Calculated properties

Task: estimate the HSE06@PBE result for scheelite-type BiAsO₄.
Answer: theoretical band gap 4.14 eV